Computed values

According to PBE, alpha-tin (Fd-3m, no. 227) (remark: doubtful) has a density of 5.355 g/cm³. As measured, it has a density of 5769 kg/m³ (α, 293 K).